Computed values

Formula & System & Theory & Remark & Thermodynamic transition level ε(0/-2) relative to the valence band maximum of amorphous Si3N4 [eV] \\
\hline
W substituting for Si near the interface of SiO2 on Si3N4 & 1.2 Å from interface 2 in a-SiO2, coordinated by 1 N and 3 O & TASK & one site in one model; includes a wider rearrangement of the stack; not converged with the cell's size; the same calculation in HSE06 missed its lab check & 3.22 \\